hybrid DFT (HSE06) predicts that a random alloy of GaSb0.889P0.111 in F-43m has a bandgap E_g (VBM → CB at L) of 1.09 eV, a band gap from the valence band maximum to the conduction band edge near k = (0.35, 0.35, 0.35) of 1.26 eV and a band gap from the valence band maximum to the conduction band edge near k = (0.85, 0, 0) of 1.39 eV.

hybrid DFT (HSE06) gives a random alloy of ZnSn0.125Si0.875P2 in I-42d a band gap from the valence band maximum to the conduction band edge near k = (0.07, 0, 1) of 2.04 eV.

hybrid DFT (HSE06) predicts that a random alloy of ScNb0.35Ta0.65O4 in P2/c has a band gap from the valence band maximum to the conduction band edge near k = (0.49, 0.31, 0.03) of 5.68 eV.

hybrid DFT (HSE06) gives a random substitutional alloy of SrMg₂SbAs in P3̄m1, No. 164 a band gap from the valence band maximum to the conduction band edge near k = (0, 0.42, 0.38) of 1.89 eV.

hybrid DFT (HSE06) predicts that a random substitutional alloy of W(S₀.₂₅Se₀.₇₅)₂ in P6₃/mmc, No. 194 has a K-valley conduction band energy relative to the VBM of 1.73 eV.

hybrid DFT (HSE06) predicts that a random substitutional alloy of InGaP (In content 24.6%) in F4̄3m, No. 216 has a bandgap E_g (VBM → CB at L) of 2.40 eV and a band gap from the valence band maximum to the conduction band edge near k = (0.39, 0.39, 0.39) of 2.46 eV.

hybrid DFT (HSE06) predicts that a random alloy of HgSe0.619Te0.381 in P3221 has an E_c(M) − E_VBM of 1.42 eV.

hybrid DFT (HSE06) predicts that a random substitutional alloy of Y₀.₆₅Sc₀.₃₅VO₄ in I4₁/a, No. 88 has a band gap from the valence band maximum to the conduction band edge near k = (0.55, 0.38, 0) of 4.33 eV and a band gap from the valence band maximum to the conduction band edge near k = (0.01, 0.27, 1) of 4.45 eV.

hybrid DFT (HSE06) gives a random alloy of Bi2Te2.667Se0.333 in R-3m an energy gap to the conduction band edge at the zone-boundary point k = (0, 0, 1.5) of 1.09 eV and an energy gap to the conduction band edge at the zone-boundary point k = (0.5, 0, 0.5) of 1.17 eV.

hybrid DFT (HSE06) gives a random alloy of W0.381Mo0.619S2 in P63/mmc a band gap from the valence band maximum to the conduction band edge near k = (0.17, 0.17, 0) of 1.52 eV.

hybrid DFT (HSE06) gives a random substitutional alloy of Ba₀.₅Ca₀.₅MoO₄ in I4₁/a, No. 88 a band gap from the valence band maximum to the conduction band edge near k = (0.38, 0.36, 1) of 5.43 eV.

hybrid DFT (HSE06) gives a random substitutional alloy of CuAl₀.₆₃₃Sc₀.₃₆₇O₂ in R3̄m, No. 166 an energy gap to the conduction band edge at the zone-boundary point k = (0.5, 0, 0.5) of 3.64 eV and a band gap from the valence band maximum to the conduction band edge near k = (0.46, 0, 1.02) of 3.65 eV.

hybrid DFT (HSE06) predicts that a random substitutional alloy of RuSiGe (Ge content 62.5%) in P2₁3, No. 198 has a band gap from the valence band maximum to the conduction band edge near k = (0.3, 0.22, 0) of 0.66 eV and a band gap from the valence band maximum to the conduction band edge near k = (0.33, 0.1, 0) of 0.66 eV.

hybrid DFT (HSE06) predicts that a random alloy of Cu0.625Ag0.375AlTe2 in I-42d has an energy gap to the conduction band edge at the zone-boundary point k = (0.5, 0.5, 0) of 2.42 eV and a band gap from the valence band maximum to the conduction band edge near k = (0.06, 0, 1) of 2.55 eV.

hybrid DFT (HSE06) gives a random substitutional alloy of Cd₀.₁₂₅Mg₀.₈₇₅GeAs₂ in I4̄2d, No. 122 an energy gap to the conduction band edge at the zone-boundary point k = (0.5, 0.5, 0) of 1.74 eV.

hybrid DFT (HSE06) predicts that a random substitutional alloy of Bi₂Te₀.₃₃₃Se₂.₆₆₇ in R3̄m, No. 166 has an energy gap to the conduction band edge at the zone-boundary point k = (0, 0, 1.5) of 1.05 eV.

hybrid DFT (HSE06) gives a random substitutional alloy of CuAl₀.₂₃₃Sc₀.₇₆₇O₂ in P6₃/mmc, No. 194 an E_g to the CB edge at Γ of 3.79 eV and a band gap from the valence band maximum to the conduction band edge near k = (0.42, 0.15, 0.06) of 3.90 eV.

hybrid DFT (HSE06) gives a random substitutional alloy of W(Te₀.₁₁₆₅Se₀.₈₈₃₅)₂ in P6₃/mmc, No. 194 a K-valley conduction band energy relative to the VBM of 1.72 eV.

hybrid DFT (HSE06) gives a random alloy of Hf0.975Si0.025O2 in P21/c a band gap from the valence band maximum to the conduction band edge near k = (0.45, 0, 0.13) of 5.70 eV.

hybrid DFT (HSE06) gives a random substitutional alloy of Ti₀.₆₂₅Zr₀.₃₇₅O₂ in Pbca, No. 61 a band gap from the valence band maximum to the conduction band edge near k = (0.32, 0.04, 0) of 4.36 eV.

hybrid DFT (HSE06) predicts that a random substitutional alloy of PbZr₀.₇₅Hf₀.₂₅O₃ in Pbam, No. 55 has an energy gap to the conduction band edge at the zone-boundary point k = (0.5, 0, 0) of 4.09 eV.

hybrid DFT (HSE06) gives a random alloy of ZrGe0.25Si0.75O4 in I41/a a band gap from the valence band maximum to the conduction band edge near k = (0.55, 0.13, 0.02) of 6.02 eV and a band gap from the valence band maximum to the conduction band edge near k = (0, 0, 0.64) of 6.13 eV.

hybrid DFT (HSE06) gives a random substitutional alloy of Ga₀.₂₅Sc₀.₇₅TaO₄ in P2/c, No. 13 a band gap from the valence band maximum to the conduction band edge near k = (0.12, 0, 0.36) of 5.64 eV, a band gap from the valence band maximum to the conduction band edge near k = (0.36, 0, −0.39) of 5.92 eV, a band gap from the valence band maximum to the conduction band edge near k = (0.29, 0.49, 0.35) of 5.93 eV, a band gap from the valence band maximum to the conduction band edge near k = (0.05, 0.5, 0.34) of 5.95 eV, a band gap from the valence band maximum to the conduction band edge near k = (0.3, 0, 0.18) of 6.05 eV and an energy gap to the conduction band edge at the zone-boundary point k = (0, 0.5, 0) of 6.09 eV.

hybrid DFT (HSE06) predicts that a random alloy of Zn0.75Mg0.25TiO3 in R-3 has a band gap from the valence band maximum to the conduction band edge near k = (0.13, 0.11, 0.35) of 5.07 eV.